| Compound | Space group | Theory | Remark | Highest zone-center phonon frequency [cm-1] |
|---|---|---|---|---|
| iron palladium | R3̄m | PET-OMat-S (machine-learned potential) | without LO-TO splitting | 237 |